First-principles data

1. Ir2ZnGa (Cmmm): SevenNet-0 (machine-learned potential) bulk modulus B_0 224 GPa
2. ordered Rb0.5K0.5N3 (I422): PET-OMat-S (machine-learned potential) bulk modulus B_0 18 GPa
3. InGa2Te2Se (Cm): PET-MAD-S 1.6+D3(BJ) (machine-learned potential) bulk modulus B_0 24 GPa
4. WTi2VO8 (Cmmm): GGA-PBEsol (remark: not the ground state) bulk modulus B_0 225 GPa
5. Co3CuNi (Cm): r²SCAN bulk modulus B_0 201 GPa
6. Mg2PbSiP4 (I-4): r²SCAN bulk modulus B_0 66 GPa
7. La2Ta2O5Se2 (I4/mmm): MACE-MPA-0 (machine-learned potential) bulk modulus B_0 79 GPa
8. FeCoZn (I4mm): PET-OMat-S (machine-learned potential) bulk modulus B_0 144 GPa
9. Ba2MgAsSb (Cmc2_1): PET-MAD-S 1.6 (machine-learned potential) bulk modulus B_0 33 GPa
10. Sr2HgAsSb (Cmc21): GGA-PBEsol bulk modulus B_0 40 GPa
11. TaNb3O8 (Immm): MACE-MPA-0 (machine-learned potential) bulk modulus B_0 236 GPa
12. KLuO2 (P6_3/mmc): GGA-PBEsol bulk modulus B_0 93 GPa